Compound & Symmetry & Functional & Largest atomic moment [μB] & Magnetisation [T] & Lead of parallel spins over the best other order [meV per magnetic atom] \\
\hline
Ba2 Co2 O5 & Pmma & r²SCAN+U & 2.63 & 0.00 & -187 \\